Within PBEsol + Landauer transport, Al substituting for Si at the (101) twin boundary in C54 TiSi2 (2.49 solute atoms per nm², with a the shortest axis and c the longest) (remark: the same calculation in r2SCAN missed its lab check on pure metals' clean boundaries; may not be converged) is found to have a solute contribution to the specific grain boundary resistance of -0.003 fΩ m², a specific resistance (resistance × area) of 0.967 fΩ m², an average probability of electron reflection of 38.3 % and a ballistic Landauer conductance per unit area of 0.3966 ×10¹⁵ S/m².

Within LAK ΔSCF on r2SCAN geometries, an In atom (with a share of the trapped electrons; neighbours O at 2.08, 2.12, 2.17, 2.26 and 2.28 Å; nearest metal In at 2.71 Å; 2.68 Å from the defect) at interstitial H (charge -1; as a hydroxyl; nearest metals In at 2.4 Å, Ga at 2.6 Å, In at 2.6 Å, In at 2.7 Å and In at 2.8 Å) in amorphous oxide of In and Ga in the atomic ratio 3:1 (remark: not checked against measurements; a learned potential made the glass; it may ionize in a larger cell; metals trap two of the electrons, and in HSE06 such forms are almost never as stable as charge +1; without the cell's charged background, about 0.2 eV higher per unit of positive charge) is found to have an In 3d chemical shift in binding energy, referenced to the average of all In sites in the defect-free film of -0.82 eV.

Within HSE06 (partly with r2SCAN force constants) + T-matrix and Boltzmann transport, a Fe dopant on a B site (FeB) in BN (space group #216) (charge state -2, 3 unpaired electrons, free-carrier scattering neglected, defect concentration 1 × 10²⁰ cm⁻³) (remark: the same calculation in r2SCAN missed its lab check on dopants that give free carriers; the defect's scattering is probably a little low; leaves out scattering by the defect's spin or reorientation; from a small supercell, whose images affect the defect strongly) is found to have a lattice thermal conductivity at 300 K with a boundary scattering length of 20 nm of 54.4 W m⁻¹ K⁻¹, a lattice thermal conductivity at 300 K with a boundary scattering length of 100 nm of 126 W m⁻¹ K⁻¹ and a lattice thermal conductivity at 300 K with a boundary scattering length of 1000 nm of 215 W m⁻¹ K⁻¹.

Within HISS, near-interface V_O, monoclinic HfO2(001) on amorphous SiO2 (0.8 Å from interface 2, on the monoclinic HfO2 side) (remark: one site in one model; a metastable level in HSE06; the defect moves or rebonds away from this site; the same calculation in HSE06 missed its lab check) is found to have a thermodynamic transition level ε(+2/+1) referenced to the valence band maximum of monoclinic HfO2 of 5.16 eV and a thermodynamic transition level ε(+1/0) referenced to the valence band maximum of monoclinic HfO2 of 4.87 eV.

Li on Ga's site next to Mg on Ga's site in wurtzite GaN (space group P63mc) (net spin 1 μB at charge 0 and 2 μB at charge -1, in a metastable form at charge -1) was studied in HSE06 + one-dimensional multiphonon theory (remark: such values missed their lab check badly, and real capture can be far faster), where its direct non-radiative multiphonon capture cross-section for electrons at 300 K, defect initially in charge state 0 equals 4.4e-15 cm², its direct non-radiative multiphonon capture cross-section for electrons at 150 K, defect initially in charge state 0 equals 1.4e-15 cm², its direct non-radiative multiphonon capture cross-section for electrons at 450 K, defect initially in charge state 0 equals 6.7e-15 cm², its nonradiative electron capture coefficient at 300 K, direct multiphonon emission, for a center initially in charge state 0 equals 1.1e-07 cm³/s and its apparent activation energy for thermally activated electron capture, from σ_n(T) near 300 K, capture at charge 0 equals 0.03 eV.

Within r2SCAN, an O atom (bonded to 3 In; 2.57 Å from the defect) at interstitial H (charge -1; as H on metal; nearest metals In at 1.9 Å, In at 1.9 Å, In at 2.3 Å, In at 3.0 Å and Zn at 3.6 Å) in amorphous In-Zn oxide (In:Zn = 5:1) (remark: such values missed their lab check; a learned potential made the glass; usually not the lowest form at this charge) is found to have a ¹⁷O quadrupole coupling constant (C_Q) of 4.49 MHz and an electric field gradient asymmetry parameter of 0.21.

a Fe monomer at a close-packed step on Au(100) was studied in r2SCAN+rVV10 (remark: this method missed its lab check on metal adatoms), where its adsorption energy at the base of the step, with respect to an isolated atom (negative means binding) equals -3.893 eV.

the gas-phase abstraction Ru(EtCp)2 + F → Ru(cyclo[C(CHCH3)CHCHCHCH])(EtCp) + HF was studied in transition-state theory with Eckart tunneling on PW6B95-D3(BJ)//ωB97X-D3(BJ) (remark: not checked against measurements; in ωB97M-V at 300 °C it's limited by collisions, so only an upper bound; overstated, as the saddle lies below the reactants; another path may be far faster), where its log₁₀[k_∞(100 °C)/(cm³ molec⁻¹ s⁻¹)] equals -9.3, its log₁₀[k_∞(200 °C)/(cm³ molec⁻¹ s⁻¹)] equals -9.2, its log₁₀[k_∞(300 °C)/(cm³ molec⁻¹ s⁻¹)] equals -9.2 and its log₁₀[k_∞(400 °C)/(cm³ molec⁻¹ s⁻¹)] equals -9.2.

Within LAK on r2SCAN geometries, an O atom (bonded to 3 In and 1 Ga; 2.78 Å from the defect) at an O vacancy (charge +2; the missing O was bonded to 2 In and 1 Ga; nearest metals Ga at 2.0 Å, In at 2.3 Å, In at 2.6 Å, Ga at 2.9 Å and Ga at 3.7 Å) in amorphous oxide of In and Ga in the atomic ratio 2:1 (remark: such values missed their lab check; a learned potential made the glass) is found to have a ¹⁷O quadrupole coupling constant (C_Q) of -3.77 MHz.

Within r2SCAN+rVV10, the reaction Si-O-H* + SiCl4 → Si-O-SiCl3* + HCl (next cycle's ligand exchange; following O-H* + SiCl4 → O-SiCl3* + HCl and then O-SiCl3* + H2O → O-SiCl2(OH)* + HCl and then O-SiCl2(OH)* + H2O → O-SiCl(OH)2* + HCl and then O-SiCl(OH)2* + H2O → O-Si(OH)3* + HCl; the grafted Si is bonded to one O of the surface) on (101) face of α-cristobalite (SiO2) bearing 4.9 single silanols (≡Si–OH) per square nanometre (calculated in a cell of 1.63 square nanometers) is found to have a TS bond length of the new H-Cl bond of 1.94 Å, a TS bond length of the new Si-O bond of 1.70 Å, a TS bond length of the new H-O bond of 1.11 Å, a transition-state O-H bond length, shorter of the two bonds broken of 1.02 Å, a transition-state O-H bond length, longer of the two bonds broken of 1.31 Å and a TS bond length of the scissile Si-Cl bond of 2.30 Å.

Within transition-state theory with Eckart tunneling on PW6B95-D3(BJ)//ωB97X-D3(BJ), the gas-phase protolysis SiH(CH3)(NH2)2 + NH3 → SiH(NH2)3 + CH4 (remark: the same calculation in ωB97M-V missed its lab check on rates) is found to have a log₁₀[k_∞(100 °C)/(cm³ molec⁻¹ s⁻¹)] of -37.5, a log₁₀[k_∞(200 °C)/(cm³ molec⁻¹ s⁻¹)] of -32.8, a log₁₀[k_∞(300 °C)/(cm³ molec⁻¹ s⁻¹)] of -29.6 and a log₁₀[k_∞(400 °C)/(cm³ molec⁻¹ s⁻¹)] of -27.3.

Cd on Si's site in β-Si3N4 (space group P63/m) (charge -1, spin 1/2, about Cs symmetry, nucleus: Si with 4 N at 1.72 to 1.73 Å, 1.73 Å from the atom with the most spin, the higher in isotropic coupling's size of 2 such) was studied in PBEsol on HSE06 geometries (remark: the isotropic part lacks core polarization), where its ²⁹Si a_iso equals 21.1 MHz and its axial component b of the ²⁹Si hyperfine tensor (A∥ = a + 2b) equals 0.30 MHz.

A Ga atom (neighbours O at 1.83, 1.85 and 1.86 Å; H at 1.57 Å; nearest metal Zn at 3.01 Å; 1.57 Å from the defect) at an O vacancy with one H 3.1 Å away (charge -1; as H on metal; the missing O was bonded to 3 Ga; the metals nearest to the vacant site are Ga at 1.6 Å, Ga at 2.3 Å, Ga at 2.6 Å, Ga at 3.0 Å and Zn at 3.2 Å) in amorphous indium gallium zinc oxide with an atomic ratio of In:Ga:Zn = 1:4:1 was studied in r2SCAN (remark: such values missed their lab check; a learned potential made the glass; it may ionize in a larger cell; metals trap two of the electrons, and in HSE06 such forms are almost never as stable as charge +1; includes a lasting rearrangement of the glass), where its quadrupole interaction constant C_Q of the ⁷¹Ga nucleus equals 14.1 MHz and its electric field gradient asymmetry parameter equals 0.28.

Within HSE06 ΔSCF on r2SCAN+rVV10 geometries, an F atom (in a molecule with no bond to the surface; bonded to C; one of 8 alike) of intact adsorbed octafluorocyclobutane on bare, unpassivated amorphous InGaZnO4 (surface coverage 0.86 nm⁻²) (remark: not checked against measurements; one small patch, and a learned potential made the glass) is found to have a F 1s binding energy shift relative to F bonded to C in gas-phase C4F8 of -0.72 eV.

An ordered monolayer of the thiol C18H38S (R-SH → RS* + ½ H2, R = octadecyl) on bare θ-TaN(0001), Ta termination (Γ = 5.38 molecules nm⁻², 2/cell) was studied in r2SCAN+rVV10 on rev-vdW-DF2 geometries (remark: this kind of calculation missed its lab check; such changes were mostly too negative), where its work function change upon coating equals -2.71 eV.

Within r2SCAN ΔSCF, F on O's site next to a vacancy of Ge in α-quartz GeO2 (space group P3121) (charge -1, atom: O with 1 O at 1.48 Å and 1 Ge at 1.82 Å, part of the defect) (remark: such values missed their lab check; less sure, as charge may have moved towards the hole) is found to have an O 1s core-level shift (CLS) referenced to the ideal bulk crystal of 0.66 eV and a core-hole screening component of the oxygen 1s XPS chemical shift vs. the defect-free crystal of -0.15 eV.

Within LAK on r2SCAN geometries, a Zn atom (bonded to 3 O and 1 H; to 4 O without the defect; 1.78 Å from the defect) at an O vacancy holding one H (charge +1; as H on metal; the missing O was bonded to 4 Zn; nearest metals Zn at 1.9 Å, Zn at 2.0 Å, Zn at 2.0 Å, Zn at 2.6 Å and In at 3.0 Å) in amorphous oxide of In and Zn in the atomic ratio 1:5 (remark: such values missed their lab check; a learned potential made the glass) is found to have a ⁶⁷Zn NMR quadrupolar coupling parameter C_Q of -26.8 MHz.

Within HSE06 ΔSCF on r2SCAN geometries, the Zn–Ge complex (ZnIn–GeIn) in bixbyite In2O3 (charge 0, on the In site with 6 O at 2.18 Å and the In site with 6 O at 2.13 to 2.23 Å, atom: Zn with 6 O at 2.03 to 2.55 Å, part of the defect) (remark: such values missed their lab check, which had only other elements) is found to have a Zn 2p core-level binding energy shift relative to substitutional Zn on the In site in charge state -1 of 0.57 eV.

Within transition-state theory with Eckart tunneling on PW6B95-D3(BJ)//ωB97X-D3(BJ), the homogeneous gas reaction in which SiHCl3 and SiF4 swap ligands to yield SiHCl2F and SiClF3 (remark: not checked against measurements) is found to have a log₁₀[k_∞(100 °C)/(cm³ molec⁻¹ s⁻¹)] of -36.3, a log₁₀[k_∞(200 °C)/(cm³ molec⁻¹ s⁻¹)] of -31.6, a log₁₀[k_∞(300 °C)/(cm³ molec⁻¹ s⁻¹)] of -28.6 and a log₁₀[k_∞(400 °C)/(cm³ molec⁻¹ s⁻¹)] of -26.4.

I-doped ZnSe (F-43m, 3.4×10²⁰ cm⁻³, 1.56% of Se sites substituted) (periodic dopants in the neutral charge state, lattice vectors of the r2SCAN-relaxed undoped host, spin-orbit effects omitted) was studied in LAK on r2SCAN geometries (remark: the same calculation in HSE06 missed its lab check), where its E_F − E_V equals 3.126 eV, its optical band gap widening equals 0.878 eV, its electron Drude effective mass equals 0.314 m₀ and its ω_p (unscreened) equals 1.23 eV.

Within r2SCAN, an O atom (bonded to 2 In, 1 Ga and 1 Zn at 1.85 to 2.24 Å) in amorphous indium gallium zinc oxide with an atomic ratio of In:Ga:Zn = 2:3:1 (pristine, quenched model 3) (remark: such values missed their lab check; a learned potential made the glass) is found to have a ¹⁷O quadrupole coupling constant (C_Q) of -2.67 MHz and an electric field gradient asymmetry parameter of 0.62.

Within ωB97M-V/SMD//B3LYP-D4, the second transition state (TS2) on the pathway in which OH⁻ attacks SiF3-Ge(GeH3)3 (a cluster representing SiGe) in water and breaks its Si–Ge bond (3 further explicit waters, etchant at 1 mol/L, associative path; at this point: Si-Ge breaks) is found to have a Si-Ge Wiberg bond order (bond to the leaving group) of 0.18, an intrinsic atomic orbital (IAO) charge on the Si center of 2.04 e and a q_IAO(leaving Ge) of -0.40 e.

the reaction NH* + O* → OH* + N* on Al/Cu-terminated θ-CuAl2(101) was studied in harmonic transition-state theory on RPBE//rev-vdW-DF2 (remark: the surface itself rearranges; a lower minimum than the products' lies just after the saddle), where its common logarithm of the rate constant of the back reaction in s⁻¹ per site, at 300 °C and unit coverages equals 7.1.

Within LC-ωPBE-D3(BJ)/SMD//B3LYP-D4, hydrolytic cleavage of the silicon–oxygen bond of the SiO2 model compound SiF3-OSiH3 by H3O⁺ in aqueous acid (associative attack at 1 molar etchant, with 2 more water molecules included explicitly) (remark: this method missed its lab check; the change with temperature is unreliable; probably too high, as the hydronium must stay beside the bond) is found to have a log₁₀(k_TST/s⁻¹) per bond (80 °C, [etchant] = 1 M) of 1.6 and a log₁₀(k_TST/s⁻¹) per bond (160 °C, [etchant] = 1 M) of 2.2.

Within r2SCAN+rVV10, a surface Zr atom (bonded to 6 O, and to N of the adsorbate; 1.5 Å below the adsorbate-free surface's top heavy atom) beside the adsorbed product of the step O-Zr(C5H5)(NMe2)2* → O-ZrH(C5H5)(NMe2)* + MeN=CH2 (earlier: ZrCp(NMe2)3 binds at O-H and loses NMe2 as HNMe2) on surface-hydroxylated m-ZrO2(-111) (4.5 OH_br/nm²) (surface coverage 0.75 nm⁻²) (remark: the product may have lower forms) is found to have a smallest bonded Zr–O distance of 2.08 Å, a d_max(Zr–O) of 2.31 Å and a Zr(surface)-N(adsorbate) bond distance of 2.48 Å.

C on Si's site next to interstitial Na in diamond cubic Si (space group Fd-3m) (net spin 0 μB at charge +1 and 1 μB at charge 0) was studied in HISS (remark: one charge is never the lowest (negative U); the pair isn't bound at some charges; one vibration describes it poorly; from an extrapolated curve; such barriers missed their lab check, and real ones can be far lower), where its classical electron-capture energy barrier from the crossing of the configuration-coordinate curves, initial charge +1 equals 0.35 eV, its activation barrier for capture of an electron at charge +1, Marcus model equals 0.15 eV and its hole capture barrier from Marcus theory (initial charge state 0) equals 0.04 eV.

A surface Hf atom (bonded to 6 O, and to Cl of the adsorbate; 1.6 Å below the adsorbate-free surface's top heavy atom; one of 2 alike) beside intact adsorbed AlMeCl2 on hydroxylated monoclinic HfO2(-111) surface (2.3 terminal OH/nm², 2.3 bridging OH/nm²) (surface coverage 0.76 nm⁻²) was studied in HSE06 ΔSCF on r2SCAN+rVV10 geometries (remark: its lab check passed, but had no case like this; its calibration, in a metal, may not carry over; a bond of the surface opens; less sure for a transition metal in a compound), where its binding energy E_b of the hafnium 4f7/2 level with respect to the vacuum level of the surface without adsorbates (calibrated to one measured line) equals 21.49 eV.

Within RPBE on r2SCAN geometries, a Pd dopant on a Ti site (PdTi) in N2TaTi (space group #141) (alloy with ordered site occupancies) (remark: not checked against measurements) is found to have a defect formation energy of dissolved Pd, chemical potentials fixed by bulk Pd and bulk Ti of 4.65 eV.

Within r2SCAN+rVV10//rev-vdW-DF2, the reaction Ni(CH2CHCH2)(Cp)* → Ni(cyclo[CCHCHCHCH])(CH2CHCH2)* + H* on Ni/Si-terminated NiSi(111) precovered with 4.3 I per nm² (1.16 nm² of surface per periodic cell) (remark: the same calculation in rev-vdW-DF2 missed its lab check on clean surfaces' barriers; the layer rearranges into a higher form than its reference, and a lower one may exist; the barrier may be too high, as the path starts above the reactants' lowest state) is found to have an intrinsic activation energy of the surface step, from the adsorbed reactant of 0.95 eV.

hydrolytic cleavage of the silicon–oxygen bond of the SiO2 model compound SiF3-OSi(OH)3 by H3O⁺ in aqueous acid (associative attack at 1 molar etchant, with 4 more water molecules included explicitly) was studied in LC-ωPBE-D3(BJ)/SMD//B3LYP-D4 (remark: this method missed its lab check; probably too high, as the hydronium must stay beside the bond), where its Gibbs free energy barrier at 25 °C (largest rise from the reactants or any preceding minimum) equals 50.7 kJ mol⁻¹ and its log₁₀(k_TST/s⁻¹) per bond (25 °C, [etchant] = 1 M) equals 3.9.

Within CCSD(T)//ωB97X-D3(BJ), gaseous CoCp(NH3) (name: ammine(cyclopentadienyl)cobalt) (remark: not checked against measurements) is found to have a vertical ionization potential of 5.86 eV and an IP_ad of 5.91 eV.

A Sc dopant on an Y site (ScY) in bixbyite O3Y2 (charge 0, on the Y site with 6 O at 2.28 Å, atom: O with 1 Sc at 2.18 Å and 3 Y at 2.26 to 2.33 Å, 2.2 Å from the defect) was studied in HSE06 ΔSCF on r2SCAN geometries (remark: such values missed their lab check), where its O 1s core-level shift (CLS) referenced to the ideal bulk crystal equals -0.06 eV.